| Crystal | Space group | Theory | Result |
|---|---|---|---|
| Ca2YTaO6 | P21/c | hybrid DFT (HSE06) | calculated min. direct gap 5.75 eV; calculated band-gap energy (incl. SOC) 5.67 eV; calculated minimum vertical band gap in the presence of SOC 5.69 eV |
| Y2SiTe | R-3m, no. 166 | r2SCAN+rVV10 | electric field gradient (EFG) Vzz at yttrium nuclei 0.56 ×10²¹ V/m²; EFG asymmetry (Y) 0.00; electric field gradient (EFG) Vzz at silicon nuclei 0.07 ×10²¹ V/m²; EFG asymmetry (Si) 0.00; electric field gradient (EFG) Vzz at tellurium nuclei 0.39 ×10²¹ V/m²; EFG asymmetry (Te) 0.00 |
| Ti3RuTe6 | R-3, no. 148 | hybrid DFT (HSE06) | calculated band gap 0.00 eV |
| FrSr2Ta3O10 | P4/mmm, no. 123 | DFT (r2SCAN) | electron mass m* in the basal (ab) plane 0.30 m0 |
| NaYbMnO3 | Cmcm, no. 63 | r2SCAN+U | size of the spin moment per ytterbium atom with spin-orbit interaction included 0.83 μ_B; size of the spin moment per manganese atom with spin-orbit interaction included 3.71 μ_B |
| InSn | P4/mmm, no. 123 | DFT (r2SCAN) | tin 5p occupation number per atom 2.3; centre of gravity of the occupied Sn 5p states with respect to the Fermi energy -3.12 eV |
| Sc4Ru2CuSn | R-3m, no. 166 | DFT (r2SCAN) | calculated band-gap energy (incl. SOC) 0.00 eV |
| KPuBr6 | R-3, no. 148 | r2SCAN+rVV10 | mh (∥ ab) 8.4 m0; effective hole mass along the crystallographic c axis 11 m0 |
| SrV2As2 | I4/mmm | DFT (r2SCAN) | position of the reflectivity dip 550 nm; dip reflectance 31 % |
| Sc3Ru2PdGa3 | P-62m | DFT (r2SCAN) | imaginary dielectric function ε2 (interband only) at 3 eV 14; imaginary dielectric function ε2 (interband only) at 5 eV 9.0 |
| Ca4Au3Bi | I4/mmm, no. 139 | DFT (r2SCAN) | magnitude of CQ(Bi) 138 MHz; highest NQR transition frequency for Bi 22.9 MHz |
| MoSn2 | I4/mcm, no. 140 | DFT (r2SCAN) | dNN(Mo–Mo) 2.71 Å; closest Mo–Sn contact distance 2.90 Å |